Computed values

trigonal LiCoS2 (P-3m1, no. 164) was studied in r2SCAN shifted to the HSE06 gap, where its refractive index at long wavelengths equals 3.05, its electronic permittivity equals 9.33, its refractive index at 589 nm equals 3.61, its birefringence at long wavelengths equals 0.433, its birefringence at 589 nm equals 0.572 and its onset of direct absorption at 1 per μm equals 2.52 eV.
Within r2SCAN+SOC, orthorhombic Rb2SnO2S (Cmcm, no. 63) is found to have a r2SCAN gap with the coupling of 2.77 eV.
hexagonal K2Mn3V2O8(CO3) (P6_3/m, no. 176) was studied in r2SCAN+U, where its electrons per atom (filled shells, C 2p) equals 1.4, its band centre from the valence band top (filled shells, C 2p) equals -6.84 eV, its electrons per atom (filled shells, O 2p) equals 4.9 and its band centre from the valence band top (filled shells, O 2p) equals -3.62 eV.
cubic ScPtCuAl (F-43m, no. 216) was studied in r2SCAN, where its states at the Fermi level per eV per atom of its element (Sc 3d) equals 0.68, its states at the Fermi level per eV per atom of its element (Pt 5d) equals 0.21, its states at the Fermi level per eV per atom of its element (Cu 3d) equals 0.15 and its states at the Fermi level per eV per atom of its element (Al 3p) equals 0.42.
hexagonal CaPd6Sn4 (P-6m2, no. 187) was studied in r2SCAN, where its shear modulus equals 22.2 GPa, its Young's modulus equals 62.6 GPa, its Poisson ratio equals 0.41, its density equals 9.05 g/cm³, its hydrostatic bulk modulus equals 117 GPa and its universal anisotropy index equals 0.37.
orthorhombic Ti4Mn3Cu (Pmmm, no. 47) was studied in r2SCAN, where its plasma frequency equals 4.36 eV, its rms Fermi velocity equals 3.23 ×10⁵ m/s, its resistivity times mean free path equals 9.42 ×10⁻¹⁶ Ω m², its lowest plasma frequency equals 3.78 eV, its highest plasma frequency equals 4.82 eV and its resistivity times mean free path along best axis equals 6.83 ×10⁻¹⁶ Ω m².
Within r2SCAN, Mg2ZrRh3 (P-3m1) is found to have a formation energy of -0.76 eV/atom.
Within HSE06, monoclinic Mn2Si2O7 (C2/m, no. 12) is found to have a calculated band gap of 3.47 eV.
NaNb2PS10 (C2/c) was studied in r2SCAN+rVV10, where its field gradient Vzz (Na) equals -1.07 ×10²¹ V/m², its field gradient's asymmetry (Na) equals 0.62, its quadrupole coupling size (Na) equals 2.70 MHz, its highest NQR line (Na) equals 1.43 MHz, its field gradient Vzz (P) equals 1.99 ×10²¹ V/m² and its field gradient's asymmetry (P) equals 0.68.
Within r2SCAN shifted to the HSE06 gap, monoclinic BaTeF6 (C2/m, no. 12) is found to have a refractive index at long wavelengths of 1.48, an electronic permittivity of 2.18, a refractive index at 589 nm of 1.50, a birefringence at long wavelengths of 0.000, a birefringence at 589 nm of 0.000 and a Abbe number of 29.
orthorhombic Tl2SnO3 (Pnma, no. 62) was studied in r2SCAN, where its elastic constant (C44) equals 23.1 GPa, its elastic constant (C55) equals 17.8 GPa and its elastic constant (C66) equals 14.2 GPa.
Within r2SCAN, trigonal MgZn2As2 (P-3m1, no. 164) is found to have a mean Bader charge (Mg) of 1.66 e, a mean Bader charge (Zn) of 0.58 e and a mean Bader charge (As) of -1.41 e.
Within r2SCAN, tetragonal V2Pd9Cu (P4/mmm, no. 123) is found to have a formation energy of -0.22 eV/atom.
tetragonal Mg2ZnCrN4 (I-42m, no. 121) was studied in r2SCAN, where its electron effective mass equals 0.93 m_e.
Within r2SCAN+rVV10, CrNb2Se6 (P-1) is found to have an elastic constant (C24) of 5.1 GPa, an elastic constant (C25) of 0.1 GPa, an elastic constant (C26) of 0.2 GPa, an elastic constant (C34) of 22.4 GPa, an elastic constant (C35) of 0.9 GPa and an elastic constant (C36) of 0.8 GPa.
Within HSE06, tetragonal KMnF3 (I4/mcm, no. 140) is found to have a calculated least direct gap of 5.30 eV.